DFT results

crystal  space group  system  theory  plasma energy in r2SCAN [eV]
Ag2 Mg4 Pd1 Pt1  P4/mmm, No. 123  spin-orbit: if heavy  the bands' velocities (r2SCAN, with PBEsol's spin-orbit correction)  7.21